{"compound": "TiSi2-type TiGe2", "system": "(001)-plane biaxial strain: +1%, cell clamped out of plane", "method": "HSE06 hybrid DFT", "density of states within about 0.2 eV of the Fermi level [states/eV per atom]": 0.272, "energy relative to the unstrained cell [meV/atom]": 2.216, "mean in-plane stress, positive in tension [GPa]": 2.314}
{"compound": "Zr4O2SbS", "space_group": "P-6m2", "system": "fixed Zr4C2SbS cell", "method": "r2SCAN+SOC", "density of states within about 0.2 eV of the Fermi level [states/eV per atom]": 0.595}
{"compound": "WZr3Si3Ge", "space_group": "Pm", "system": "fixed WTi3Si3Ge cell", "method": "HSE06 hybrid DFT", "density of states within about 0.2 eV of the Fermi level [states/eV per atom]": 0.379}
{"compound": "BaRh2Sn", "space_group": "R-3m", "method": "r2SCAN meta-GGA", "density of states within about 0.2 eV of the Fermi level [states/eV per atom]": 0.673, "mean Fermi velocity [10⁵ m/s]": 4.518}